According to ωB97M-V/SMD//B3LYP-D4 with no outer waters, the [Zr(C4H4O6)(OH)(H2O)4]⁺ cation in water (distorted pentagonal bipyramidal, singlet, ligand bound by 1 alcohol O and 1 carboxyl O, protonated at alcohol O and carboxyl O; ligand, in any protonation state: L-tartrate) has an E(HOMO) of -10.006 eV, a lowest unoccupied molecular orbital (LUMO) energy (state may be diffuse) of 0.469 eV, an implicit solvation energy of -493.9 kJ/mol and an electric dipole moment with respect to the center of mass of 25.11 D.
At the ωB97M-V/SMD//B3LYP-D4 with no outer waters level, [Pt(C2O4)(OH)(H2O)]- in aqueous media (square planar, singlet, ligand bound by 2 carboxyl O; ligand, in any protonation state: oxalate) shows an E(HOMO) of -8.909 eV, a lowest unoccupied molecular orbital (LUMO) energy (state may be diffuse) of 0.713 eV, an implicit solvation energy of -304.5 kJ/mol and an electric dipole moment with respect to the center of mass of 15.45 D.
According to ωB97M-V/SMD//B3LYP-D4 with no outer waters, [Sb(O2)(OH)5]2- in aqueous media (octahedral, singlet, ligand bound by 1 O; ligand, in any protonation state: peroxide) has an E(HOMO) of -8.057 eV, a lowest unoccupied molecular orbital (LUMO) energy (state may be diffuse) of 0.575 eV, an implicit solvation energy of -918.1 kJ/mol and an electric dipole moment with respect to the center of mass of 7.57 D.
According to ωB97M-V/SMD//B3LYP-D4 with no outer waters, [Hf(C6H4O2)2(H2O)3] in water (distorted pentagonal bipyramidal, singlet, ligand bound by 4 phenolic O; ligand, in any protonation state: catecholate) has an E(HOMO) of -7.624 eV, a lowest unoccupied molecular orbital (LUMO) energy (state may be diffuse) of 0.594 eV, an implicit solvation energy of -226.2 kJ/mol and a molecular electric dipole moment of 17.25 D.
At the ωB97M-V/SMD//B3LYP-D4 with no outer waters level, [WO2(C2HO4)2(C2H2O4)(H2O)] in water (distorted octahedral, singlet, ligand bound by 3 carboxyl O, protonated at carboxyl O ×4; ligand, in any protonation state: oxalate) shows an E(HOMO) of -10.830 eV, a lowest unoccupied molecular orbital (LUMO) energy (state may be diffuse) of -0.550 eV, an implicit solvation energy of -185.9 kJ/mol and a molecular electric dipole moment of 7.84 D.
According to ωB97M-V/SMD//B3LYP-D4 with no outer waters, [Ge(H2PO4)(OH)(H2O)] in water (trigonal pyramidal, singlet, ligand bound by 1 phosphoryl O, protonated at phosphoryl O ×2; ligand, in any protonation state: phosphate) has an E(HOMO) of -9.790 eV, a lowest unoccupied molecular orbital (LUMO) energy (state may be diffuse) of 0.870 eV, an implicit solvation energy of -82.9 kJ/mol and a molecular electric dipole moment of 6.63 D.
At the ωB97M-V/SMD//B3LYP-D4 with no outer waters level, the [Ag(C2H7NO)2]⁺ cation in water (distorted T-shaped, singlet, ligand bound by 1 alcohol OH and 2 amine N, protonated at alcohol O and coordinated alcohol O; ligand, in any protonation state: ethanolamine) shows an E(HOMO) of -9.391 eV, a lowest unoccupied molecular orbital (LUMO) energy (state may be diffuse) of 0.866 eV, an implicit solvation energy of -251.5 kJ/mol and an electric dipole moment with respect to the center of mass of 6.20 D.
According to ωB97M-V/SMD//B3LYP-D4 with no outer waters, aqueous [Ni(H2O2)(O2)(H2O)4]⁺ (octahedral, quartet, ligand bound by 1 O and 1 OH, protonated at O and coordinated O; ligand, in any protonation state: peroxide) (remark: a ligand is largely a radical, so the oxidation state is only formal) has an E(HOMO) of -9.028 eV, a lowest unoccupied molecular orbital (LUMO) energy (state may be diffuse) of -0.046 eV, an implicit solvation energy of -388.4 kJ/mol and an electric dipole moment with respect to the center of mass of 15.34 D.
At the ωB97M-V/SMD//B3LYP-D4 with no outer waters level, [Zn(CH2N5)2(OH)(H2O)]- in aqueous media (distorted tetrahedral, singlet, ligand bound by 2 ring N; ligand, in any protonation state: 5-aminotetrazolate) shows an E(HOMO) of -8.699 eV, a lowest unoccupied molecular orbital (LUMO) energy (state may be diffuse) of 0.689 eV, an implicit solvation energy of -273.0 kJ/mol and an electric dipole moment with respect to the center of mass of 9.16 D.
At the ωB97M-V/SMD//B3LYP-D4 with no outer waters level, the triply charged cation [Bi(C3H4N2)2(H2O)6]³⁺ in water (dodecahedral, singlet, ligand bound by 2 ring N, protonated at ring N ×2; ligand, in any protonation state: imidazole) shows an E(HOMO) of -9.481 eV, a lowest unoccupied molecular orbital (LUMO) energy (state may be diffuse) of 0.408 eV, an implicit solvation energy of -1552.1 kJ/mol and an electric dipole moment with respect to the center of mass of 5.55 D.
At the ωB97M-V/SMD//B3LYP-D4 with no outer waters level, the [Pt(NH2OH)(OH)(H2O)2]⁺ cation in water (square planar, singlet, ligand bound by 1 amine N, protonated at O on N; ligand, in any protonation state: hydroxylamine) shows an E(HOMO) of -9.658 eV, a lowest unoccupied molecular orbital (LUMO) energy (state may be diffuse) of 0.629 eV, an implicit solvation energy of -335.4 kJ/mol and an electric dipole moment with respect to the center of mass of 8.52 D.
According to ωB97M-V/SMD//B3LYP-D4 with no outer waters, [Hf(C9H6NO)(OH)3(H2O)] in water (distorted octahedral, singlet, ligand bound by 1 phenolic O and 1 ring N; ligand, in any protonation state: 8-hydroxyquinolinate) has an E(HOMO) of -8.047 eV, a lowest unoccupied molecular orbital (LUMO) energy (state may be diffuse) of 0.039 eV, an implicit solvation energy of -141.2 kJ/mol and a molecular electric dipole moment of 11.85 D.